Within MACE-MPA-0 (machine-learned potential), Ti$_3$Ru$_2$Ga$_3$ (P$\bar{6}$2m, hexagonal) is found to have a Voigt–Reuss–Hill shear modulus of 49.99 GPa, a Hill-averaged Young's modulus of 132.7 GPa, a single-crystal elastic constant C11 of 195.0 GPa, a single-crystal elastic constant C12 of 122.3 GPa, a single-crystal elastic constant C13 of 76.86 GPa and a single-crystal elastic constant C33 of 214.5 GPa.

Within PET-OMat-S (machine-learned potential), Pt$_2$Ni$_3$TiAl$_6$ (Amm2, orthorhombic) is found to have a Voigt–Reuss–Hill shear modulus of 41.94 GPa, a Hill-averaged Young's modulus of 115.0 GPa, a ν (Hill average) of 0.371, a polycrystalline P-wave velocity of 5.114 km s⁻¹, a transverse sound velocity v$_t$ of the polycrystalline aggregate of 2.314 km s⁻¹ and a θ$_D$^el of 324.6 K.

Mg2SnCdTe4 (C2/m) was studied in GGA-PBEsol, where its Voigt–Reuss–Hill shear modulus equals 26.76 GPa, its Hill-averaged Young's modulus equals 68.28 GPa, its ν (Hill average) equals 0.276, its polycrystalline P-wave velocity equals 3.807 km s⁻¹, its transverse sound velocity v$_t$ of the polycrystalline aggregate equals 2.118 km s⁻¹ and its θ$_D$^el equals 232.7 K.

Within SevenNet-0+D3(BJ) (machine-learned potential), Cs$_2$BaZn$_2$Se$_4$ (C2/m, monoclinic) is found to have a Voigt–Reuss–Hill shear modulus of 10.80 GPa, a Hill-averaged Young's modulus of 27.44 GPa, a ν (Hill average) of 0.271, a polycrystalline P-wave velocity of 2.662 km s⁻¹, a transverse sound velocity v$_t$ of the polycrystalline aggregate of 1.493 km s⁻¹ and a θ$_D$^el of 155.2 K.